First-principles data

r2SCAN meta-GGA run on BaGaSn2 (P21/m, #11) finished: interband ε2 at 0.5 eV = 26, interband ε2 at 0.75 eV = 19, interband ε2 at 1 eV = 18, interband ε2 at 1.25 eV = 17, interband ε2 at 1.5 eV = 17, interband ε2 at 2 eV = 22
r2SCAN meta-GGA run on TaW (P21/m, #11) finished: elastic constant C44 = 79.1 GPa, elastic constant C55 = 95.3 GPa, elastic constant C66 = 84.2 GPa, elastic constant C15 = -4.5 GPa, elastic constant C25 = 12.9 GPa, elastic constant C35 = 2.2 GPa
r2SCAN meta-GGA run on Mg3Ni7B2 (R-3m) finished: K0 = 146 GPa
r2SCAN meta-GGA run on La2Pd4InP3 (P-4m2) finished: CIE L* = 73, CIELAB a* (+ red, − green) = -5, CIELAB b* = 3, C*ab = 5
r2SCAN meta-GGA run on YScO2 (R-3m, #166) finished: elastic constant C11 = 181 GPa, elastic constant C12 = 68.7 GPa, elastic constant C13 = 91.4 GPa, elastic constant C33 = 276 GPa, elastic constant C44 = 55.3 GPa, elastic constant C14 = -12.6 GPa
r2SCAN meta-GGA run on Cr3MnRh4 (I4/mmm) finished: ρλ figure of merit along the worst transport axis = 10.4 ×10⁻¹⁶ Ω m²
HSE06 hybrid DFT run on K4U3PuO12 (Im-3m, #229) finished: computed band gap Eg = 2.2 eV
r2SCAN meta-GGA run on Ca2Mg2Zn (C2/c, #15) finished: bare intraband plasma frequency ħω_p = 3.84 eV, lowest of the three principal unscreened plasma energies = 2.95 eV, ħω of the lowest plasmon = 10.27 eV, plasmonic figure of merit −ε′/ε″ at 633 nm = 1.5, total solar absorptance of an opaque surface = 24 %, T_lum (film thickness 10 nm) = 41 %
HSE06 hybrid DFT run on InGeO3 (P-31m, #162) finished: computed direct band gap = 3.03 eV, computed energy gap including spin-orbit interaction = 2.74 eV
r2SCAN meta-GGA run on Ca5Au12Al2 (C2/m, #12) finished: shortest Au–Al bond length = 2.63 angstrom, nearest-neighbour Au–Au distance = 2.75 angstrom, shortest Ca–Au bond length = 2.97 angstrom
r2SCAN+rVV10 run on YTaS4 (C2/c, #15) finished: K0 = 27 GPa
r2SCAN+rVV10 run on Bi4MnS7 (C2/m, #12) finished: energy offset ΔE to the next same-spin valence band = 0.40 eV
r2SCAN meta-GGA run on PtSn2 (Pnnm, #58) finished: elastic constant C11 = 127 GPa, elastic constant C12 = 109 GPa, elastic constant C13 = 77.8 GPa, elastic constant C22 = 151 GPa, elastic constant C23 = 75.5 GPa, elastic constant C33 = 77.6 GPa
r2SCAN meta-GGA run on La15Mg4In (P4/mmm, #123) finished: shortest La–In bond length = 3.58 angstrom, nearest-neighbour La–La distance = 3.58 angstrom, shortest La–Mg bond length = 3.62 angstrom
r2SCAN+rVV10 run on KAcTe4 (P4/nbm) finished: E_form = -1.2 eV atom⁻¹
r2SCAN+rVV10 run on CaI2·8H2O (P-1, #2) finished: volume per atom = 11 Å^3/atom